Calculated properties

compound, symmetry, case, method, remark, "E_rel (reference: P3m1 ordering, 0% unlike pairs) [meV per atom]"
Nb2SSeTe2, "P3m1, no. 156", "P3m1-ordered, unlike-pair fraction 10%", optB88-vdW, doubtful: it includes the strain energy of another functional's geometry, -4.212
W3S2Se2Te2, "P3m1, no. 156", "P3m1-ordered, unlike-pair fraction 8%", r2SCAN+D3(BJ), -, -10.87
V3WSi2C6, P3m1, P3m1 order with 17% unlike pairs, PBEsol, -, -10.65
WMo2S2Se2Te2, "P3m1, no. 156", "P3m1-ordered, unlike-pair fraction 8%", rVV10, doubtful: a label or description may not fit the structure that was computed, -1.109
Rb2SnPbAsBi, "P3m1, no. 156", "P3m1-ordered, unlike-pair fraction 50%", HSE06, -, 2.518
W3TaS2Se4Te2, "P3m1, no. 156", "P3m1-ordered, unlike-pair fraction 4%", HSE06+D3(BJ), doubtful: it includes the strain energy of another functional's geometry, -2.700
WMo3S4Se2Te2, "P3m1, no. 156", "P3m1-ordered, unlike-pair fraction 4%", r2SCAN+D3(BJ), -, -0.033
Ta3NbW2C3, "P3m1, no. 156", "P3m1-ordered, unlike-pair fraction 12%", HSE06, doubtful: it includes the strain energy of another functional's geometry, -9.014